Simulation summary

## hydroxylated β-Ga₂O₃(010) surface (5.8 terminal OH nm⁻², 5.8 bridging OH nm⁻²), reaction O-SnMe3* + H2O → O-SnMe2(OH)* + CH4 (co-reactant's ligand exchange; following O-H* + SnMe4 → O-SnMe3* + CH4; the grafted Sn is bonded to one O of the surface), slab model with a 1.37 nm² lateral cell
r2SCAN+rVV10 results
Sn-O bond length of the newly formed bond in the product: 2.06 angstrom